Calculated properties

* amorphous InGaZnO4 of low density (5.24 g/cm³), 13 non-hydroxyl O atoms (those within 4 Å of the defect) at interstitial H (charge +1; as a hydroxyl; nearest metals Ga at 2.5 Å, Zn at 2.7 Å, In at 2.9 Å, Ga at 3.0 Å and In at 3.0 Å): r²SCAN (remark: not checked against measurements; a learned potential made the glass; without the cell's charged background, about 0.2 eV higher per unit of positive charge) mean O 1s binding energy shift in the initial-state approximation, relative to the same atoms without the defect 0.15 eV